First-principles data

Task: estimate the rev-vdW-DF2 result for SnGe3Se4 (Pm) (-1.5% biaxial strain in the (001) plane).
Answer: energy difference ΔE with respect to the unstrained lattice 3.402 meV/atom and average in-plane stress (tensile positive) -1.434 GPa